Q: What does r²SCAN+rVV10 give for an isolated Si adatom on Cu(100)?
A: The distance to the closest Cu atom at the transition state for the easiest surface hop is 2.20 Å, the h_TS of the easiest hop (zero at the clean surface's outermost atom) is 1.68 Å, the q_Bader at the saddle point of the easiest hop is 0.35 e and the magnitude of the Hirshfeld atomic spin population N↑ − N↓ of the adatom at the easiest hop's saddle point is 0.00 μB.